First-principles data

We ran hybrid DFT (HSE06) on CaLaSi2(001) in Cmcm (slab thickness = 9.8 Å) and found that its electronic DOS in a window of about ±0.2 eV centered on the Fermi energy is 0.421 states/eV per atom.

When a (110) film of MgTiZn2 (about 9 Å thick) is calculated with hybrid DFT (HSE06), the electronic DOS in a window of about ±0.2 eV centered on the Fermi energy is 0.409 states/eV per atom.

We ran DFT (LDA) on ZrAg2In(110) in Fm-3m (slab thickness = 9.5 Å) and found that its electronic DOS in a window of about ±0.2 eV centered on the Fermi energy is 0.686 states/eV per atom.

When the (10-10) surface of ScAuIn in P-62m (4.4 Å film) is calculated with hybrid DFT (HSE06), the electronic DOS in a window of about ±0.2 eV centered on the Fermi energy is 0.685 states/eV per atom.

We ran DFT (PBEsol) on the (0001) surface of Mg3YCu3 in P63/m (4.4 Å film) and found that its electronic DOS in a window of about ±0.2 eV centered on the Fermi energy is 0.729 states/eV per atom.

We ran vdW-DF3-opt2 on Zr2AgZn6 in P6/mmm and found that its electronic DOS in a window of about ±0.2 eV centered on the Fermi energy is 0.564 states/eV per atom.

When the (010) surface of PdIn2 in Fddd (4.9 Å film) is calculated with r²SCAN+SOC, the electronic DOS in a window of about ±0.2 eV centered on the Fermi energy is 0.545 states/eV per atom.

We ran DFT (r2SCAN) on Ti6In2N(10-10) in P-3m1 (slab thickness = 5.1 Å) and found that its electronic DOS in a window of about ±0.2 eV centered on the Fermi energy is 1.581 states/eV per atom.